Compound  Symmetry  System  Functional  Remark  Result
dissociation of SiCl2OC(CH3)(CHC(CH3)(O))* into SiClOC(CH3)(CHC(CH3)(O))* and Cl* on Si-terminated IrSi(011) (lattice parameters b < a < c)  -  -  harmonic transition-state theory on rev-vdW-DF2  this method missed its lab check on barriers  base-10 logarithm of the forward reaction rate constant in s⁻¹ at 200 °C 11.4; base-10 logarithm of the forward reaction rate constant in s⁻¹ at 300 °C 11.6; base-10 logarithm of the forward reaction rate constant in s⁻¹ at 400 °C 11.8; log10 of the reverse rate constant in s⁻¹ at 300 °C, per site at unit coverages 2.5
gas-phase reaction Ru(chd)(CO)2 + Si(CH3)(OSiH3)3 → Ru(Si(OSiH3)3)(CH3)(chd)(CO)2  -  second reactant: a molecular model of a methyl; surface modeled: a low-k organosilicate; chd: 1,3-cyclohexadiene  transition-state theory with Eckart tunneling on ωB97M-V//ωB97X-D3(BJ)  not checked against measurements  common logarithm of the limiting high-pressure reaction probability per collision at 100 °C -12.3; common logarithm of the limiting high-pressure reaction probability per collision at 200 °C -11.4; common logarithm of the limiting high-pressure reaction probability per collision at 300 °C -10.7; common logarithm of the limiting high-pressure reaction probability per collision at 400 °C -10.3
Si(100)-(2×1):Cl with one Cl per dimer atom  -  etch step (*Si)2CCl2 + HCl(g) → (*Si)CHCl2 + *SiCl (HCl breaking the C-Si back bond; once the site has reacted with 1 Cl2; C in place of the reacting Si atom), 1.18 nm² surface cell  HSE06-D3(BJ)//r2SCAN+rVV10 with a ωB97M-V cluster correction  not checked against measurements; includes the strain of a crowded layer  E_ads of the reactant (negative if bound) -0.15 eV; product energy relative to the separated reactants -0.68 eV
single Cu adatom on monolayer h-BN  -  -  transition-state theory on PBEsol with r2SCAN+rVV10's prefactor  the same calculation in r2SCAN+rVV10 missed its lab check on barriers  surface-diffusion hop rate per path, lowest-barrier direction, 25 °C 1.4e+10 s⁻¹; surface-diffusion hop rate per path, lowest-barrier direction, 100 °C 3.8e+10 s⁻¹
non-crystalline InGaZnO4 formed by cooling at 270 kelvin per picosecond  -  O atom (bonded to 2 In and 1 Ga; to 3 In and 1 Ga without the defect; 3.46 Å from the defect) at interstitial H (charge +1; as a hydroxyl; nearest metals Zn at 2.6 Å, Zn at 2.6 Å, Zn at 2.7 Å, In at 2.9 Å and Ga at 3.1 Å)  HSE06 on r2SCAN geometries  such values missed their lab check; a learned potential made the glass  ¹⁷O C_Q 3.64 MHz
the gas-phase dissociative ionization e⁻ + TaOI2 → TaOI⁺ + I + 2 e⁻  -  -  ωB97M-V//ωB97X-D3(BJ)  not checked against measurements  thermodynamic threshold energy at 0 K 11.45 eV
dissociative electron ionisation of an isolated WI3 molecule giving neutral WI2, I⁺ and 2 outgoing electrons  -  -  B2GP-PLYP-D3(BJ)//ωB97X-D3(BJ)  not checked against measurements; includes a large, rough spin-orbit shift  thermodynamic threshold energy at 0 K 13.57 eV
SiH2(NEt2)2 adsorbed on fluorinated wurtzite ZnO(10-10), with 11.9 F per nm²  -  intact molecule, surface coverage 0.50 nm^-2  ωB97M-V//r2SCAN+rVV10  not checked against measurements; the surface is metastable, as it has a lower form; a bond of the surface opens  adsorption energy (negative if bound) -1.68 eV
reaction CH3CH(CH3)NC(CH3)NC(CH3)CH3(a) → CH3CH(CH3)NC(CH3)NC(CH2)CH3(a) + H(a) on δ-Ni2Si(100), Ni termination, b < a < c axis convention  -  -  harmonic transition-state theory on r2SCAN+rVV10//rev-vdW-DF2  the same calculation in rev-vdW-DF2 missed its lab check on barriers  base-10 logarithm of the forward reaction rate constant in s⁻¹ at 200 °C 7.3; base-10 logarithm of the forward reaction rate constant in s⁻¹ at 300 °C 8.2; base-10 logarithm of the forward reaction rate constant in s⁻¹ at 400 °C 8.9; log10 of the reverse rate constant in s⁻¹ at 300 °C, per site at unit coverages 6.8; log10 γ at 300 °C, γ = reaction probability per gas-surface collision 0.0
gas-phase reaction of Ru(C6H6) with HI giving the oxidative-addition product RuH(C6H6)I  -  -  PW6B95-D3(BJ)//ωB97X-D3(BJ) (ωB97X-V for some structures)  the same calculation in ωB97M-V missed its lab check on activation energies  enthalpy of activation at 298 K (triplet pathway, from separated reactants) -62.8 kJ/mol
Ge3≡Ge• dangling bond near the HfO2/Ge(001) interface  -  0.7 Å into the Ge from interface 2, the lower (001) face of Ge against HfO2, total charge 0, reaction: Ge• + H2 → Ge-H + H  r2SCAN meta-GGA  one path at one site in one model; the released atom ends up bonded, not free; an end point may not be fully relaxed; more than one step, with one saddle converged; not checked against measurements  transition-state energy, ETS, with the bare neutral dangling bond and H2 in the gas phase as the energy zero 1.32 eV
gas-phase reaction PtF5 → PtF4 + F  -  -  ωB97M-V//PBE0-D3(BJ)  not checked against measurements; unsure, as CCSD(T) disagrees; spin-orbit coupling is treated only roughly  ΔH_298K of reaction 125.5 kJ/mol
InN (indium mononitride)  P6_3mc, no. 186  30° Shockley partial dislocation on the basal plane, Burgers vector 1/3⟨1-100⟩, line along ⟨11-20⟩, glide plane (0001), core structure: glide set, unreconstructed, dipole array with cores 17 Å apart  r2SCAN meta-GGA  not checked against measurements; the cell has little or no gap, so it may not be converged  shortest In–N bond in the In dislocation core 2.08 Å; maximum In–N bond length at the In core 2.25 Å
adsorbed AlH3(N(CH3)3) on Al3Sc(111) with Al/Sc termination  -  -  r2SCAN+rVV10//rev-vdW-DF2  the same calculation in rev-vdW-DF2 missed its lab check; some starts fell apart, so it may be short-lived  adsorption energy E_ads (negative = bound) -1.63 eV; formation energy taking Al(s), CH4(g), NH3(g) and H2(g) as the reference states 1.30 eV
amorphous indium gallium zinc oxide with an atomic ratio of In:Ga:Zn = 1:2:1  -  In atom (neighbours O at 2.07, 2.14, 2.14, 2.21 and 2.31 Å; nearest metal Ga at 2.96 Å; 5.26 Å from the defect) at an O vacancy (charge +1; the missing O was bonded to 1 In, 2 Ga and 1 Zn; nearest metals Ga at 1.8 Å, In at 1.9 Å, Ga at 2.1 Å, Zn at 2.5 Å and Zn at 3.5 Å)  LAK on r2SCAN geometries  not checked against measurements; a learned potential made the glass; the isotropic part lacks core polarization; this form is never the stable one in HSE06  isotropic hyperfine constant A_iso of ¹¹⁵In 103 MHz; principal value of A(¹¹⁵In) with the smallest magnitude 100 MHz; A_mid(¹¹⁵In) (hyperfine principal value of intermediate magnitude) 100 MHz; largest-magnitude principal value of the ¹¹⁵In hyperfine tensor 108 MHz
amorphous indium gallium zinc oxide with an atomic ratio of In:Ga:Zn = 1:1:4  -  O atom (bonded to 1 In and 3 Zn; 2.54 Å from the defect) at an O vacancy (charge +2; the missing O was bonded to 1 In and 3 Zn; nearest metals Zn at 2.0 Å, Zn at 2.3 Å, In at 2.4 Å, Zn at 2.6 Å and Zn at 3.3 Å)  LAK on r2SCAN geometries  such values missed their lab check; a learned potential made the glass  ¹⁷O C_Q 2.40 MHz
gas-phase dissociation TiCpMe3⁻ → TiMe3 + Cp⁻  -  -  ωB97M-V//ωB97X-D3(BJ)  not checked against measurements  0 K dissociation energy 2.66 eV
monoclinic hafnium(IV) oxide  -  Rh_i defect, overall spin moment 1 μB when the defect charge is +2, 0 μB when it is +1  DD-r2SCAN  the host also self-traps holes; such values missed their lab check  vertical transition energy for radiative hole capture, initial charge state +1 1.80 eV; vertical excitation energy from the VBM to the defect level, initial charge state +2 3.74 eV
the aqueous reaction SiHF2(SiH3) + H2O → SiF2(OH)(SiH3) + H2  -  undissociated molecules at 1 mol/L in pure water, no explicit solvent  r2SCAN-D4/SMD//B3LYP-D4  checked against only a few measurements  ΔG of reaction (25 °C) -102.9 kJ/mol
amorphous indium gallium oxide with an atomic In:Ga ratio of 1:2  -  O atom (neighbours Ga at 1.85 Å (which has 4 O), Ga at 1.88 Å (4 O), In at 2.09 Å (5 O); 2.36 Å from the defect) at interstitial H (charge 0; as H on metal; nearest metals Ga at 2.0 Å, Ga at 2.7 Å, Ga at 2.8 Å, Ga at 3.0 Å and Ga at 3.1 Å)  r2SCAN meta-GGA  a learned potential made the glass; this form is never the stable one in HSE06  ¹⁷O isotropic hyperfine coupling constant -39.1 MHz; principal ¹⁷O hyperfine coupling constant of smallest magnitude -30.2 MHz; principal ¹⁷O hyperfine coupling constant of intermediate magnitude -30.8 MHz; ¹⁷O HFC tensor principal value of greatest magnitude -56.4 MHz
HfZrO4 (hafnium zirconate)  Cmmm, no. 65  Gd_Hf defect  r2SCAN with HSE06 band edges + a polaron self-interaction correction  this method missed its lab check on levels  zero-phonon energy for electron capture at a centre of charge 0 4.71 eV; relaxation energy for electron capture in charge state 0 1.28 eV; mean phonon energy ħω for electron capture at q = 0 49 meV; S (Huang–Rhys, lower bound) for e⁻ capture at q = 0 26.2; classical barrier for nonradiative electron capture in the 0 charge state 2.30 eV; luminescence band width at room temperature for capture of an electron by the defect with charge 0 0.69 eV
conversion of HOCl and Ge(OH)2(GeH3)2 to HCl and Ge(OH)2(GeH3)(OGeH3) in an aqueous medium  -  solutes in molecular (undissociated) form, 1 M in pure water, implicit solvation only  r2SCAN-D4/SMD//B3LYP-D4  checked against only a few measurements  ΔG of reaction (25 °C) -291.6 kJ/mol
(0001)-oriented AlN (uppermost Al sites ¾ NH2, ¼ NH3) with N-bound MoF5 left by HF elimination between MoF6 and a surface N-H group  -  reaction MoF5* + H2 → MoHF4* + HF, supercell area 1.00 nm², p_gas = 10 Pa  transition-state theory on HSE06-D3(BJ)//r2SCAN+rVV10  not checked against measurements; a lower path may exist; the polar slab has an unscreened field; the precursor's own reaction is doubtful; the reference surface relaxed to a lower form  Arrhenius activation energy Ea with the adsorbed state as initial state, T = 250 °C 1.36 eV; log10 of the forward rate constant from the adsorbed state (s⁻¹) at 250 °C -3.5; decadic logarithm of the reaction probability per incident molecule at 250 °C -16.5
an adlayer of CH on Ir(111)  -  1.03 nm² cell  RPBE//rev-vdW-DF2  -  E_form per adsorbate (mean, 13.6 nm⁻², reference states CH4(g), H2(g)) 1.50 eV; E_form per adsorbate (mean, 15.5 nm⁻², reference states CH4(g), H2(g)) 1.66 eV